{"compound": "α-MgCl2", "space_group": "R-3m", "system": "at 2 GPa", "method": "PBE+D3(BJ)", "total (electronic + ionic) dielectric constant": 5}
{"compound": "Al1 O4 Ta1", "space_group": "#119", "system": "-3% equibiaxial strain in (001)", "method": "DFT (PBE)", "total (electronic + ionic) dielectric constant": 14}
{"compound": "F8 Na3 Pa1", "space_group": "#139", "method": "r2SCAN meta-GGA", "total (electronic + ionic) dielectric constant": 6}
{"compound": "Ga1 N2 Y1", "space_group": "#156", "system": "-1.2% equibiaxial strain in (0001)", "method": "DFT (PBEsol)", "total (electronic + ionic) dielectric constant": 14}
{"compound": "Cs2 F6 Si1", "space_group": "#225", "system": "with the lattice vectors of Rb2SiF6", "method": "DFT (PBE)", "total (electronic + ionic) dielectric constant": 4}
{"compound": "Cl1 Mg2 P1", "space_group": "#156", "method": "DFT (PBE)", "total (electronic + ionic) dielectric constant": 14}
{"compound": "sellaite (MgF2)", "system": "-1.2% equibiaxial strain in (001)", "method": "DFT (PBEsol)", "total (electronic + ionic) dielectric constant": 5, "measured": "unstrained MgF2 (P42/mnm): static permittivity 5.5"}
{"compound": "La2O3", "space_group": "P6/mmm", "system": "started as P-62m", "method": "DFT (PBEsol)", "total (electronic + ionic) dielectric constant": 20, "measured": "La2O3 (P-3m1): static permittivity 30 (approximate value)"}
{"compound": "Ge5 N8 Si1", "space_group": "#6", "method": "DFT (PBE)", "total (electronic + ionic) dielectric constant": 10}
{"compound": "Al1 N2 Sc1", "space_group": "#156", "system": "16 GPa", "method": "DFT (PBE)", "remark": "doubtful", "total (electronic + ionic) dielectric constant": 71}
{"compound": "B1 N1", "space_group": "#216", "method": "DFT-LDA", "total (electronic + ionic) dielectric constant": 7, "measured": "static permittivity 6.8 (zincblende, 300 K)"}
{"compound": "ScCu2InO4", "space_group": "C2/m", "method": "DFT (PBEsol)", "remark": "doubtful", "total (electronic + ionic) dielectric constant": 11}
{"compound": "Cd1 Mg1 O6 Sn2", "space_group": "#146", "system": "4 GPa", "method": "DFT (PBE)", "total (electronic + ionic) dielectric constant": 12}
{"compound": "zinc-blende AlP", "space_group": "#216", "system": "+3% uniaxial deformation along [001], cell otherwise fixed", "method": "DFT (PBEsol)", "total (electronic + ionic) dielectric constant": 11, "measured": "unstrained AlP (zincblende, F-43m): static permittivity 9.8"}
{"compound": "Ag1 O2 Y1", "space_group": "#194", "method": "DFT (PBEsol)", "total (electronic + ionic) dielectric constant": 11}
{"compound": "zinc-blende BP", "system": "+2.4% equibiaxial strain in (001)", "method": "DFT (PBE)", "total (electronic + ionic) dielectric constant": 9, "measured": "unstrained BP (cubic, F-43m): static permittivity 11 (298 K)"}